Relaxed structures from a DFT study of interstitial O near the interface of amorphous HfO2 on amorphous In2O3

They can include metastable forms and reference structures, such as a clean host or a free molecule. Learned potentials proposed many of the starting structures, and made any amorphous part.

A periodic cell (Hf40In52O159, charge +1, net moment 1 μB), relaxed in r2SCAN:
251
Lattice="11 0 0 0 11 0 0 0 26.2338" pbc="T T T"
O 10.887 9.485 0.01
Hf 7.734 8.141 0.211
Hf 5.601 5.465 0.299
O 9.537 7.149 0.267
O 5.852 9.455 0.253
O 10.991 4.567 0.396
In 1.816 5.682 0.548
In 9.843 0.224 0.623
O 1.081 0.817 0.551
O 3.908 6.417 0.557
O 7.744 0.87 0.741
O 2.74 3.654 0.97
O 2.796 9.651 1.108
In 5.755 0.319 1.386
In 0.774 2.883 1.359
In 4.337 8.28 1.383
O 3.811 1.248 1.581
O 6.525 7.182 1.65
O 8.666 9.332 1.683
O 9.927 1.972 1.888
In 10.723 8.321 1.893
In 7.952 2.843 2.021
O 5.668 4.567 2.065
O 1.493 7.22 2.066
In 2.144 0.123 2.434
In 4.249 3.054 2.64
O 6.134 1.987 2.66
O 1.048 4.714 2.846
O 8.308 4.685 3.027
O 0.2 10.182 3.061
O 1.382 1.912 3.245
O 5.641 10.15 3.232
In 6.559 5.912 3.415
O 4.261 7.52 3.374
In 7.499 9.145 3.358
In 10.208 5.332 3.558
In 2.407 6.439 3.743
O 10.056 7.455 3.758
In 10.326 1.4 3.914
O 8.299 1.98 4.092
O 3.586 4.519 4.088
In 1.711 3.541 4.536
O 7.184 7.531 4.529
O 2.659 10.554 4.503
In 6.346 0.925 4.561
O 4.303 1.999 4.625
O 10.551 3.389 4.808
In 4.216 9.055 4.822
In 0.766 9.547 5.023
O 7.883 10.415 4.955
O 2.228 8.035 5.266
O 6.445 4.995 5.384
In 8.297 3.576 5.46
O 1.418 5.53 5.488
O 9.313 5.42 5.588
O 10.717 0.427 5.701
In 8.972 7.447 5.686
In 4.812 3.712 5.774
In 3.189 0.867 6.124
O 5.079 10.689 6.141
O 6.676 2.386 6.176
O 1.787 2.602 6.44
O 10.352 8.866 6.498
O 4.603 7.917 6.621
In 10.972 4.589 6.749
In 8.98 10.522 6.678
In 2.615 6.722 6.962
In 6.023 6.348 7.06
O 4.201 5.197 7.197
O 7.551 7.906 7.208
O 4.21 2.335 7.422
O 9.599 3.06 7.413
In 0.339 1.526 7.539
O 10.05 6.419 7.647
O 1.896 10.884 7.61
In 5.651 9.385 7.844
In 6.021 1.405 7.867
O 1.576 5 8.091
O 7.39 10.78 8.088
O 10.119 0.088 8.413
In 2.986 3.585 8.52
O 7.272 5.285 8.612
O 1.606 7.625 8.551
In 0.376 9.283 8.617
O 4.704 0.007 8.995
O 9.963 6.55 8.96
In 7.951 7.4 9.23
O 5.814 7.769 9.168
In 8.717 3.569 9.328
O 1.512 2.15 9.355
In 2.668 0.342 9.614
O 6.62 2.46 9.574
O 9.501 8.903 9.702
In 0.988 5.949 9.844
O 10.543 4.333 9.906
In 8.613 10.868 10.019
O 4.023 4.241 10.162
In 6.02 4.54 10.159
O 1.371 9.954 10.426
O 9.301 1.863 10.611
In 5.581 0.896 10.849
O 6.636 10.068 10.88
In 0.331 2.828 11.098
O 3.469 7.408 11.247
In 5.539 8.073 11.237
O 3.604 1.146 11.331
O 7.843 4.347 11.273
O 7.817 7.448 11.311
O 0.43 7.141 11.455
O 1.685 4.74 11.557
O 5.706 5.941 11.725
In 9.678 8.296 11.825
In 1.937 8.613 11.925
In 3.663 5.418 12.019
O 9.023 10.329 12.06
In 8.278 2.665 12.425
O 6.722 1.284 12.491
O 0.99 1.645 12.777
O 10.223 3.702 12.841
In 7.625 5.913 12.774
In 3.042 2.238 13.032
In 0.201 5.528 12.979
O 4.448 3.71 13.13
O 5.783 8.736 13.221
In 7.137 10.319 13.17
O 0.196 9.04 13.302
O 9.477 6.809 13.421
O 3.116 9.077 13.57
In 10.28 10.883 13.597
O 9.254 1.637 14.02
O 7.209 3.562 14.177
O 1.56 4.024 14.24
O 3.962 6.116 14.177
O 3.655 1.031 14.602
Hf 0.137 2.68 14.588
O 6.656 6.086 14.598
O 8.801 9.42 14.632
Hf 5.385 4.353 14.828
O 0.769 6.477 14.77
Hf 4.526 8.134 14.77
In 2.245 10.462 14.821
O 6.889 0.386 15.13
O 0.504 0.576 15.166
Hf 10.445 8.027 15.159
Hf 2.423 5.541 15.542
Hf 7.937 2.249 15.612
O 9.691 3.673 15.645
O 1.196 8.871 15.726
O 6.228 8.489 15.838
O 3.581 3.886 15.931
O 3.869 9.782 16.085
Hf 4.927 0.658 16.197
O 5.898 2.64 16.251
O 9.202 6.559 16.264
O 3.348 7.22 16.358
Hf 7.137 6.861 16.479
Hf 8.06 10.098 16.484
O 9.138 0.849 16.571
O 0.902 2.487 16.596
O 5.692 5.38 16.732
O 10.016 9.35 16.879
Hf 9.4 4.762 17.289
Hf 0.095 0.815 17.408
O 1.74 5.091 17.386
Hf 2.257 8.554 17.4
O 8.045 3.255 17.472
O 6.253 10.759 17.48
O 3.655 1.196 17.624
Hf 2.571 3.155 17.656
O 7.824 8.392 17.78
O 1.503 10.445 17.883
Hf 6.248 4.005 18.019
O 0.65 7.51 18.131
O 7.654 5.634 18.256
O 4.404 3.46 18.558
O 10.611 4.474 18.79
Hf 9.905 8.639 18.807
O 8.486 10.406 18.801
O 1.494 1.704 18.95
O 10.075 1.587 19.036
Hf 6.572 9.694 19.122
O 3.167 9.068 19.203
Hf 2.925 0.176 19.372
Hf 1.212 5.847 19.376
O 5.838 7.854 19.372
O 2.135 3.915 19.645
O 3.151 6.293 19.573
O 9.071 7.198 19.9
O 4.966 10.737 19.905
Hf 0.238 2.949 20.137
O 6.139 4.478 20.092
Hf 7.151 6.414 20.22
O 10.498 9.907 20.246
Hf 8.948 0.605 20.423
Hf 4.095 3.679 20.528
Hf 4.034 7.691 20.51
O 7.211 1.802 20.586
O 0.524 7.423 20.66
O 3.669 1.713 20.784
O 7.197 10.24 21.05
O 0.291 4.915 21.191
O 1.932 10.759 21.202
O 9.587 2.49 21.344
O 8.438 5.136 21.286
Hf 5.632 0.781 21.532
O 5.486 6.665 21.515
Hf 0.855 9.105 21.727
Hf 7.462 3.489 21.827
Hf 9.911 6.531 21.835
O 1.097 2.47 21.991
O 3.205 4.731 21.988
O 7.814 7.593 21.988
O 2.798 8.07 22.049
O 5.382 2.852 22.149
O 9.335 0.119 22.37
O 10.025 8.523 22.64
O 4.269 10.917 22.72
Hf 2.481 1.058 22.812
Hf 8.062 9.554 22.878
Hf 1.328 4.441 23.023
O 6.476 4.779 23.197
O 0.655 6.45 23.221
Hf 10.245 1.777 23.28
Hf 6.507 6.798 23.377
O 6.797 0.317 23.506
O 8.221 2.771 23.511
Hf 4.456 4.389 23.612
O 6.177 8.826 23.633
O 0.825 0.586 23.812
O 3.009 2.812 23.808
O 1.172 9.029 23.815
O 9.213 6.277 23.89
O 10.767 3.644 24.005
O 4.586 6.422 23.993
Hf 2.643 7.301 24
O 2.511 5.22 24.515
Hf 5.044 10.294 24.522
Hf 10.49 7.86 24.68
O 8.597 9.01 24.798
O 3.153 0.41 24.855
O 3.549 8.895 24.916
O 9.375 1.111 25.018
Hf 7.449 1.757 25.089
In 9.406 4.735 25.31
O 6.915 6.554 25.419
O 5.004 3.859 25.499
Hf 1.796 10.07 25.549
O 5.505 1.107 25.58
O 1.303 7.375 25.605
In 3.566 2.217 25.858
O 7.85 3.587 26.177

A periodic cell (Hf40In52O159, charge +2, net moment 2 μB), relaxed in r2SCAN:
251
Lattice="11 0 0 0 11 0 0 0 26.2338" pbc="T T T"
O 10.872 9.455 0.016
Hf 7.719 8.117 0.205
Hf 5.575 5.457 0.29
O 9.524 7.147 0.311
O 5.843 9.456 0.255
O 1.071 0.755 0.532
O 10.951 4.525 0.456
In 1.83 5.59 0.503
In 9.784 0.17 0.62
O 3.874 6.388 0.609
O 7.725 0.851 0.727
O 2.703 3.597 0.961
In 0.74 2.76 1.203
O 2.7 9.54 1.179
In 5.763 0.314 1.385
In 4.363 8.276 1.367
O 3.811 1.211 1.576
O 6.469 7.193 1.64
O 8.627 9.343 1.689
O 9.898 1.928 1.869
In 10.646 8.364 1.905
In 7.947 2.876 2.013
O 5.676 4.552 2.054
O 1.495 7.256 2.066
In 2.132 0.127 2.437
In 4.258 3.038 2.624
O 6.147 1.98 2.656
O 1.149 5.078 2.8
O 8.326 4.775 2.88
O 0.19 10.204 3.052
O 1.385 2.002 3.152
O 5.617 10.176 3.247
In 6.58 5.919 3.393
O 4.268 7.581 3.388
In 7.469 9.184 3.377
In 10.19 5.363 3.51
In 2.497 6.499 3.818
O 10.111 7.482 3.77
In 10.325 1.476 3.905
O 8.307 2.107 4.117
O 3.619 4.54 4.059
In 1.753 3.599 4.477
O 7.23 7.535 4.504
O 2.632 10.61 4.501
In 6.339 0.974 4.572
O 4.294 2.033 4.619
O 10.636 3.499 4.655
In 4.21 9.123 4.835
O 7.887 10.494 4.928
In 0.75 9.589 5.024
O 2.231 8.092 5.285
O 6.458 5.016 5.371
In 8.27 3.622 5.549
O 1.498 5.55 5.509
O 9.333 5.427 5.558
O 10.699 0.483 5.678
In 8.996 7.457 5.69
In 4.809 3.744 5.78
In 3.17 0.911 6.127
O 5.063 10.731 6.146
O 6.65 2.411 6.201
O 1.744 2.646 6.392
O 10.341 8.91 6.488
O 4.61 7.954 6.617
In 0.027 4.609 6.717
In 8.965 10.559 6.671
In 2.642 6.766 6.998
In 6.032 6.38 7.066
O 4.224 5.232 7.197
O 7.567 7.916 7.196
O 4.18 2.366 7.418
O 9.61 3.106 7.359
In 0.34 1.547 7.536
O 10.086 6.437 7.609
O 1.884 10.917 7.604
In 5.989 1.424 7.888
In 5.638 9.413 7.863
O 1.597 5.03 8.098
O 7.372 10.8 8.076
O 10.104 0.119 8.4
In 2.987 3.61 8.55
O 7.289 5.288 8.602
O 1.602 7.658 8.558
In 0.366 9.312 8.621
O 9.975 6.566 8.918
O 4.684 0.029 9.004
In 7.964 7.416 9.223
O 5.822 7.773 9.154
O 1.505 2.172 9.345
In 8.72 3.589 9.323
In 2.655 0.366 9.629
O 6.612 2.474 9.582
O 9.499 8.922 9.692
In 0.985 5.965 9.846
O 10.549 4.341 9.884
In 8.597 10.885 10.017
O 4.035 4.266 10.169
In 6.032 4.558 10.164
O 1.361 9.973 10.43
O 9.294 1.881 10.597
In 5.566 0.912 10.876
O 6.624 10.081 10.864
In 0.324 2.841 11.1
O 3.47 7.416 11.233
In 5.54 8.085 11.231
O 3.588 1.186 11.338
O 7.851 4.363 11.276
O 7.823 7.46 11.299
O 0.426 7.152 11.451
O 1.683 4.747 11.552
O 5.709 5.959 11.724
In 9.68 8.309 11.823
In 1.941 8.62 11.921
In 3.667 5.429 12.025
O 9.024 10.339 12.049
In 8.279 2.677 12.43
O 6.737 1.281 12.496
O 0.964 1.629 12.771
O 10.225 3.709 12.842
In 7.624 5.933 12.773
In 0.199 5.534 12.976
In 3.019 2.263 13.061
O 4.455 3.714 13.127
O 5.791 8.739 13.217
In 7.152 10.318 13.18
O 0.203 9.047 13.296
O 9.478 6.82 13.418
O 3.122 9.073 13.568
In 10.312 10.906 13.558
O 9.255 1.636 14.02
O 7.211 3.555 14.184
O 1.581 3.995 14.227
O 3.956 6.116 14.173
O 3.65 1.029 14.606
Hf 0.133 2.677 14.595
O 6.65 6.083 14.596
O 8.806 9.425 14.624
Hf 5.391 4.344 14.828
O 0.764 6.457 14.774
Hf 4.532 8.13 14.767
In 2.247 10.452 14.824
O 6.889 0.381 15.134
O 0.507 0.572 15.169
Hf 10.441 8.028 15.151
Hf 2.427 5.534 15.543
Hf 7.939 2.239 15.616
O 9.693 3.671 15.647
O 1.196 8.857 15.724
O 6.24 8.485 15.836
O 3.583 3.878 15.933
O 3.874 9.773 16.084
Hf 4.929 0.649 16.197
O 5.9 2.631 16.257
O 9.2 6.552 16.265
O 3.352 7.21 16.359
Hf 7.138 6.851 16.479
Hf 8.059 10.086 16.478
O 9.139 0.837 16.575
O 0.899 2.484 16.601
O 5.696 5.37 16.733
O 10.01 9.328 16.876
Hf 9.403 4.755 17.294
Hf 0.096 0.804 17.403
O 1.749 5.085 17.393
Hf 2.253 8.54 17.4
O 8.051 3.247 17.476
O 6.254 10.745 17.482
O 3.656 1.185 17.628
Hf 2.574 3.143 17.655
O 7.819 8.377 17.79
O 1.503 10.431 17.882
Hf 6.25 3.993 18.018
O 0.652 7.498 18.148
O 7.655 5.623 18.263
O 4.405 3.449 18.563
O 10.615 4.459 18.798
Hf 9.895 8.621 18.804
O 8.488 10.388 18.805
O 10.076 1.565 19.041
O 1.494 1.687 18.952
Hf 6.572 9.676 19.121
O 3.163 9.044 19.21
Hf 2.923 0.159 19.367
Hf 1.217 5.83 19.381
O 5.84 7.837 19.395
O 3.159 6.26 19.603
O 2.134 3.896 19.654
O 9.081 7.173 19.91
O 4.963 10.721 19.904
Hf 0.237 2.928 20.135
O 6.144 4.459 20.099
Hf 7.155 6.394 20.221
O 10.495 9.875 20.257
Hf 8.951 0.58 20.426
Hf 4.091 3.668 20.528
Hf 4.034 7.674 20.522
O 7.213 1.777 20.595
O 0.538 7.394 20.685
O 3.669 1.698 20.79
O 7.193 10.216 21.056
O 0.287 4.889 21.205
O 1.934 10.732 21.205
O 8.438 5.118 21.3
O 9.591 2.465 21.351
Hf 5.628 0.763 21.524
O 5.483 6.635 21.534
Hf 0.852 9.082 21.735
Hf 7.465 3.467 21.828
Hf 9.917 6.508 21.84
O 1.095 2.443 22
O 3.204 4.708 22.01
O 7.818 7.569 22.001
O 2.808 8.048 22.077
O 5.384 2.834 22.154
O 9.335 0.092 22.377
O 10.029 8.494 22.659
O 4.27 10.895 22.725
Hf 2.48 1.028 22.806
Hf 8.06 9.528 22.878
Hf 1.328 4.411 23.023
O 6.483 4.748 23.219
O 0.66 6.416 23.239
Hf 10.253 1.745 23.277
Hf 6.503 6.769 23.377
O 6.799 0.287 23.514
O 8.239 2.757 23.515
Hf 4.466 4.35 23.613
O 6.174 8.795 23.649
O 0.828 0.539 23.807
O 3.021 2.772 23.814
O 1.171 8.979 23.842
O 9.221 6.244 23.915
O 10.795 3.598 24.047
O 4.588 6.381 24.035
Hf 2.643 7.266 24.015
O 2.503 5.179 24.537
Hf 5.042 10.27 24.519
Hf 10.484 7.82 24.695
O 8.594 8.985 24.808
O 3.148 0.361 24.874
O 9.38 1.089 25.022
O 3.545 8.854 24.962
Hf 7.448 1.727 25.074
In 9.393 4.677 25.299
O 6.915 6.529 25.428
O 4.988 3.837 25.516
Hf 1.787 10.025 25.55
O 5.499 1.091 25.569
O 1.291 7.317 25.636
In 3.585 2.18 25.844
O 7.838 3.553 26.165

A periodic cell (Hf40In52O159), relaxed in r2SCAN:
251
Lattice="11 0 0 0 11 0 0 0 26.2338" pbc="T T T"
O 10.892 9.47 0.023
Hf 7.742 8.13 0.233
O 5.859 9.443 0.245
Hf 5.615 5.457 0.327
O 9.541 7.123 0.255
O 0.025 4.55 0.38
O 1.098 0.801 0.547
In 9.859 0.218 0.612
In 1.832 5.681 0.566
O 3.921 6.413 0.556
O 7.763 0.85 0.731
O 2.764 3.644 0.969
O 2.816 9.641 1.106
In 5.778 0.299 1.392
In 0.799 2.875 1.368
In 4.36 8.27 1.406
O 3.831 1.232 1.585
O 6.527 7.172 1.659
O 8.68 9.304 1.704
O 9.947 1.955 1.878
In 10.741 8.325 1.931
In 7.974 2.838 2.007
O 5.681 4.564 2.09
O 1.511 7.218 2.07
In 2.165 0.11 2.442
O 6.154 1.978 2.641
In 4.263 3.047 2.648
O 1.073 4.702 2.83
O 8.378 4.757 2.775
O 0.227 10.18 3.083
O 1.412 1.906 3.239
O 5.692 10.133 3.234
In 6.675 5.878 3.419
O 4.252 7.542 3.385
In 7.553 9.121 3.417
In 10.222 5.313 3.515
In 2.412 6.448 3.765
O 10.107 7.445 3.784
In 10.341 1.385 3.908
O 8.314 2.023 4.068
O 3.595 4.514 4.092
In 1.724 3.54 4.545
O 2.695 10.557 4.496
In 6.365 0.926 4.55
O 4.333 2.002 4.622
O 7.267 7.491 4.562
O 10.595 3.346 4.805
In 4.24 9.06 4.841
O 7.93 10.459 4.949
In 0.807 9.567 5.072
O 2.255 8.042 5.293
O 6.477 4.966 5.377
O 9.279 5.337 5.442
O 1.434 5.53 5.485
In 8.344 3.496 5.555
O 10.72 0.417 5.694
In 4.826 3.725 5.777
In 9.075 7.361 5.773
In 3.224 0.88 6.12
O 5.123 10.697 6.138
O 6.688 2.356 6.178
O 1.801 2.617 6.459
O 10.389 8.869 6.527
O 4.654 7.922 6.618
In 8.989 10.493 6.699
In 10.977 4.585 6.753
In 6.074 6.354 7.044
In 2.649 6.716 6.981
O 4.241 5.211 7.205
O 7.588 7.93 7.22
O 4.229 2.357 7.419
O 9.597 3.007 7.399
In 0.359 1.481 7.529
O 9.895 6.214 7.533
O 1.941 10.904 7.543
In 6.014 1.376 7.852
In 5.704 9.356 7.861
O 1.592 5.01 8.091
O 7.403 10.782 8.111
O 10.142 0.044 8.416
In 2.965 3.568 8.524
O 7.279 5.252 8.612
O 1.735 7.658 8.584
In 0.243 9.102 8.661
O 10.101 6.886 8.798
O 4.696 10.978 8.967
In 8.052 7.336 9.231
O 5.879 7.729 9.173
In 8.711 3.593 9.292
O 1.507 2.125 9.358
In 2.634 0.27 9.562
O 6.613 2.443 9.559
In 0.873 5.996 9.782
O 9.42 8.986 9.832
O 10.518 4.352 9.877
In 8.608 10.912 10.044
O 4.018 4.17 10.184
In 6.008 4.527 10.152
O 1.319 9.919 10.397
O 9.298 1.884 10.602
In 5.554 0.893 10.806
O 6.594 10.068 10.906
In 0.335 2.869 11.079
In 5.566 8.046 11.229
O 3.575 1.053 11.303
O 7.831 4.34 11.263
O 3.487 7.421 11.278
O 7.806 7.409 11.323
O 1.65 4.777 11.525
O 0.389 7.173 11.451
O 5.687 5.907 11.738
In 9.626 8.325 11.883
In 1.919 8.611 11.903
In 3.633 5.414 11.99
O 8.948 10.372 12.133
In 8.264 2.658 12.402
O 6.655 1.329 12.474
O 1.016 1.718 12.776
O 10.201 3.725 12.832
In 7.623 5.88 12.78
In 3.073 2.188 12.971
In 0.192 5.554 12.969
O 4.402 3.712 13.138
O 5.764 8.724 13.232
In 7.046 10.358 13.153
O 0.163 9.059 13.326
O 9.463 6.808 13.453
O 3.082 9.07 13.569
In 10.183 10.855 13.7
O 9.234 1.668 14.018
O 7.187 3.578 14.165
O 3.959 6.113 14.19
O 1.506 4.094 14.262
O 3.654 1.023 14.586
Hf 0.132 2.705 14.563
O 6.657 6.09 14.605
O 8.775 9.385 14.682
Hf 5.357 4.368 14.819
O 0.776 6.523 14.761
Hf 4.5 8.133 14.763
In 2.22 10.469 14.797
O 6.874 0.393 15.123
O 0.493 0.596 15.158
Hf 10.438 8.024 15.182
Hf 2.404 5.554 15.542
Hf 7.92 2.275 15.603
O 9.672 3.687 15.646
O 1.178 8.9 15.742
O 3.56 3.893 15.934
O 6.18 8.484 15.864
O 3.84 9.796 16.085
Hf 4.907 0.662 16.193
O 5.88 2.651 16.245
O 9.203 6.572 16.289
O 3.328 7.233 16.363
Hf 7.12 6.87 16.475
Hf 8.046 10.115 16.498
O 9.122 0.866 16.558
O 0.889 2.494 16.591
O 5.67 5.391 16.731
O 10.022 9.406 16.908
Hf 9.386 4.767 17.292
Hf 0.081 0.818 17.401
O 1.721 5.102 17.389
Hf 2.252 8.576 17.398
O 8.026 3.263 17.473
O 6.234 10.766 17.48
O 3.642 1.206 17.622
Hf 2.554 3.165 17.651
O 7.824 8.405 17.776
O 1.496 10.461 17.9
Hf 6.228 4.015 18.012
O 0.641 7.525 18.132
O 7.635 5.642 18.255
O 4.389 3.465 18.56
O 10.598 4.481 18.795
Hf 9.9 8.65 18.811
O 8.465 10.423 18.804
O 10.066 1.591 19.031
O 1.486 1.716 18.951
Hf 6.559 9.702 19.125
O 3.167 9.079 19.205
Hf 2.916 0.188 19.375
Hf 1.202 5.857 19.375
O 5.833 7.859 19.368
O 2.126 3.927 19.645
O 3.14 6.303 19.576
O 9.061 7.205 19.9
O 4.96 10.748 19.908
Hf 0.232 2.956 20.135
O 6.127 4.481 20.091
Hf 7.144 6.418 20.22
O 10.484 9.916 20.252
Hf 8.942 0.61 20.425
Hf 4.086 3.681 20.53
Hf 4.029 7.698 20.511
O 7.203 1.803 20.586
O 0.513 7.434 20.661
O 3.657 1.718 20.791
O 7.189 10.238 21.054
O 0.285 4.924 21.191
O 1.923 10.764 21.202
O 9.584 2.493 21.337
O 8.433 5.138 21.281
Hf 5.63 0.781 21.54
O 5.484 6.675 21.513
Hf 0.849 9.111 21.735
Hf 7.452 3.492 21.823
Hf 9.902 6.536 21.838
O 1.094 2.48 21.991
O 3.2 4.732 21.99
O 7.813 7.591 21.994
O 2.789 8.076 22.047
O 5.376 2.852 22.15
O 9.328 0.124 22.371
O 10.021 8.527 22.646
O 4.263 10.915 22.721
Hf 2.478 1.062 22.816
Hf 8.059 9.554 22.884
Hf 1.32 4.445 23.025
O 6.471 4.782 23.191
O 0.653 6.455 23.222
Hf 10.242 1.786 23.275
Hf 6.504 6.798 23.385
O 6.791 0.311 23.502
O 8.208 2.748 23.49
Hf 4.451 4.392 23.62
O 6.173 8.826 23.627
O 0.82 0.591 23.803
O 3.011 2.81 23.815
O 1.169 9.031 23.821
O 9.211 6.278 23.888
O 10.748 3.657 23.996
O 4.579 6.427 23.978
Hf 2.64 7.301 24
O 2.512 5.219 24.513
Hf 5.044 10.289 24.525
Hf 10.49 7.859 24.687
O 8.592 9.007 24.807
O 3.153 0.406 24.857
O 3.551 8.892 24.908
O 9.383 1.111 25.011
Hf 7.456 1.753 25.088
In 9.414 4.762 25.342
O 6.91 6.551 25.425
O 5.013 3.862 25.501
O 5.514 1.1 25.583
O 1.309 7.37 25.606
Hf 1.807 10.059 25.564
In 3.583 2.207 25.865
O 7.857 3.571 26.148

A periodic cell (Hf40In52O159, charge +2), relaxed in r2SCAN:
251
Lattice="11 0 0 0 11 0 0 0 26.2338" pbc="T T T"
Hf 7.735 8.134 0.201
Hf 5.726 5.406 0.312
O 9.552 7.168 0.258
O 5.829 9.444 0.295
O 10.994 4.583 0.396
In 1.857 5.657 0.456
O 3.992 6.345 0.494
In 9.819 0.25 0.644
O 1.049 0.857 0.575
O 7.716 0.922 0.751
O 2.72 3.663 0.99
O 2.743 9.691 1.104
In 4.214 8.25 1.24
In 5.724 0.329 1.404
In 0.747 2.918 1.408
O 3.782 1.267 1.599
O 6.643 7.071 1.59
O 8.68 9.383 1.638
In 10.778 8.313 1.84
O 9.896 2.005 1.925
In 7.91 2.878 2.042
O 1.571 7.2 1.986
O 5.663 4.552 2.11
In 2.112 0.165 2.445
O 6.104 1.992 2.673
In 4.217 3.068 2.672
O 1 4.715 2.897
O 0.226 10.155 3.05
O 8.257 4.691 3.187
O 1.346 1.944 3.315
O 4.345 7.491 3.278
In 7.541 9.241 3.318
O 5.656 10.205 3.292
In 6.408 6.027 3.424
In 10.192 5.373 3.621
In 2.433 6.413 3.675
O 10.076 7.483 3.713
In 10.286 1.464 3.965
O 8.258 1.995 4.098
O 3.534 4.541 4.12
O 7.17 7.634 4.477
O 2.695 10.581 4.521
In 6.357 0.971 4.594
In 1.632 3.592 4.625
O 4.314 2.043 4.659
In 4.281 9.08 4.73
O 10.455 3.442 4.905
In 0.802 9.557 4.998
O 7.935 10.437 4.964
O 2.291 8.036 5.129
In 8.213 3.738 5.307
O 6.398 5.09 5.368
O 1.332 5.593 5.505
In 8.955 7.553 5.594
O 10.738 0.456 5.72
O 9.29 5.541 5.725
In 4.817 3.75 5.797
In 3.197 0.903 6.14
O 6.711 2.49 6.209
O 5.138 10.796 6.197
O 1.812 2.663 6.508
O 4.662 7.991 6.535
O 10.409 8.855 6.487
In 9.02 10.522 6.685
In 2.673 6.766 6.833
In 10.904 4.815 6.894
In 6.026 6.396 7.093
O 4.209 5.255 7.168
O 7.645 7.848 7.217
O 4.216 2.376 7.461
In 0.312 1.589 7.563
O 1.892 10.989 7.645
O 9.813 3.168 7.694
In 6.005 1.387 7.828
In 5.677 9.393 7.854
O 1.66 5.183 8.134
O 7.413 10.787 8.082
O 10.024 6.244 8.327
O 10.124 0.082 8.436
O 1.845 7.848 8.413
In 2.911 3.612 8.463
O 7.193 5.195 8.613
In 0.395 9.295 8.594
O 4.693 10.997 9.016
O 5.853 7.707 9.08
In 8.179 7.152 9.152
In 8.544 3.51 9.345
O 1.433 2.241 9.409
O 10.65 5.493 9.418
In 2.656 0.394 9.627
O 6.569 2.437 9.57
O 9.557 8.792 9.639
In 1.739 6.348 9.912
In 8.616 10.786 9.981
O 3.891 4.4 10.111
In 5.902 4.54 10.161
O 9.663 5.114 10.335
O 1.381 9.978 10.43
O 9.362 1.95 10.61
O 6.65 10.038 10.829
In 5.573 0.863 10.852
O 3.286 7.293 11.145
In 5.633 8.057 11.127
In 0.343 2.806 11.159
O 7.816 7.405 11.207
O 3.599 1.228 11.32
O 7.617 4.253 11.378
O 1.579 4.703 11.446
O 0.499 7.206 11.414
O 5.628 5.994 11.699
In 9.688 8.26 11.759
In 1.918 8.698 11.988
O 9.049 10.305 12
In 3.638 5.361 12.106
O 6.743 1.204 12.482
In 8.255 2.632 12.464
In 7.567 5.926 12.731
O 0.965 1.562 12.796
O 10.23 3.683 12.805
In 0.142 5.557 12.845
In 3.024 2.23 13.089
O 4.483 3.676 13.12
O 5.771 8.684 13.139
In 7.157 10.258 13.175
O 0.178 9.031 13.31
O 9.441 6.81 13.355
O 3.148 9.11 13.563
In 10.299 10.885 13.556
O 9.264 1.617 14.025
O 3.915 6.112 14.137
O 7.205 3.503 14.224
O 1.629 3.928 14.161
O 3.658 1.003 14.62
Hf 0.148 2.659 14.594
O 6.614 6.055 14.57
O 8.79 9.417 14.591
O 0.731 6.4 14.696
Hf 4.537 8.114 14.75
Hf 5.403 4.304 14.852
In 2.241 10.448 14.874
O 6.89 0.363 15.131
Hf 10.439 8 15.126
O 0.492 0.55 15.181
Hf 2.397 5.513 15.509
Hf 7.944 2.204 15.641
O 9.702 3.646 15.636
O 1.208 8.803 15.7
O 6.256 8.476 15.773
O 3.583 3.878 15.919
O 3.882 9.742 16.086
Hf 4.938 0.635 16.209
O 9.178 6.523 16.214
O 5.899 2.604 16.282
O 3.352 7.181 16.323
Hf 7.139 6.84 16.465
Hf 8.059 10.058 16.47
O 9.147 0.806 16.583
O 0.917 2.479 16.58
O 5.71 5.347 16.727
O 9.996 9.269 16.84
Hf 9.401 4.744 17.275
Hf 0.104 0.816 17.412
O 1.721 5.074 17.354
Hf 2.266 8.514 17.39
O 8.061 3.231 17.48
O 6.261 10.732 17.479
O 3.655 1.181 17.623
Hf 2.577 3.15 17.656
O 7.801 8.367 17.762
O 1.498 10.421 17.843
Hf 6.263 3.983 18.032
O 0.649 7.486 18.105
O 7.664 5.619 18.246
O 4.407 3.458 18.552
O 10.607 4.465 18.78
Hf 9.917 8.627 18.804
O 8.5 10.373 18.8
O 1.49 1.693 18.939
O 10.069 1.587 19.037
Hf 6.578 9.681 19.127
O 3.158 9.07 19.183
O 5.829 7.85 19.347
Hf 2.923 0.167 19.366
Hf 1.2 5.839 19.361
O 3.134 6.307 19.525
O 2.132 3.911 19.631
O 9.058 7.209 19.893
O 4.963 10.723 19.905
Hf 0.23 2.945 20.137
O 6.143 4.47 20.089
Hf 7.149 6.412 20.206
O 10.514 9.916 20.228
Hf 8.944 0.603 20.423
Hf 4.097 3.673 20.525
Hf 4.025 7.688 20.481
O 7.207 1.807 20.585
O 0.507 7.428 20.623
O 3.674 1.708 20.772
O 7.197 10.253 21.051
O 0.283 4.914 21.178
O 1.929 10.771 21.2
O 8.434 5.142 21.28
O 9.578 2.494 21.351
Hf 5.626 0.785 21.525
O 5.476 6.661 21.471
Hf 0.853 9.108 21.703
Hf 7.457 3.498 21.832
Hf 9.91 6.534 21.827
O 1.092 2.471 21.985
O 3.198 4.731 21.971
O 7.801 7.599 21.985
O 2.793 8.094 22.017
O 5.376 2.856 22.148
O 9.337 0.126 22.372
O 10.024 8.528 22.618
O 4.265 10.932 22.728
Hf 2.471 1.069 22.814
Hf 8.063 9.559 22.879
Hf 1.327 4.445 23.005
O 6.457 4.801 23.183
O 0.69 6.474 23.174
Hf 10.232 1.791 23.293
Hf 6.454 6.828 23.345
O 6.797 0.345 23.526
O 8.215 2.812 23.536
Hf 4.446 4.403 23.609
O 6.165 8.857 23.627
O 0.818 0.612 23.839
O 2.994 2.828 23.803
O 1.173 9.059 23.795
O 9.268 6.279 23.885
O 4.538 6.453 23.906
O 10.77 3.658 24
Hf 2.627 7.326 23.965
O 2.502 5.23 24.509
Hf 5.033 10.315 24.526
Hf 10.489 7.878 24.662
O 8.603 9.016 24.782
O 3.146 0.434 24.855
O 3.537 8.902 24.948
O 9.351 1.148 25.037
Hf 7.418 1.78 25.095
In 9.411 4.746 25.31
O 6.912 6.579 25.357
O 5.01 3.847 25.484
Hf 1.765 10.115 25.53
O 5.486 1.106 25.599
O 1.296 7.385 25.581
In 3.549 2.239 25.866
O 7.785 3.686 26.216
O 10.878 9.514 26.226
